First-principles data

Formula	Space group	Functional	net magnetization [μB/atom]
NbIn₉	P4/nmm, #129	DFT-r2SCAN	0.0
Nb₂Mn₃Ga	P6₃/mmc, #194	DFT-PBE	0.0
MoGaB	Cmcm	DFT-r2SCAN	0.0
Sr₂Ca	P3̄m1, #164	r2SCAN+rVV10	0.1
BaPbUO6	Cmcm	DFT-r2SCAN	0.0
TiTaOs₂	Fm3̄m, #225	DFT-PBE	0.0
CaMn₆P₄	P6̄m2, #187	DFT-PBE	0.0
RbAgLa₂Se₄	R3̄m, #166	r2SCAN+rVV10	0.0